According to r2SCAN+rVV10, VSeBr (C2/m) has a calculated band gap of 0.6 eV.